[HSE06] monoclinic Co2 Ni1 Ru2 Si10 (C2/m), (100) surface, thickness t = 9.1 Å (remark: doubtful: it includes the strain energy of another functional's geometry): surface energy σ = 2.03 J m⁻²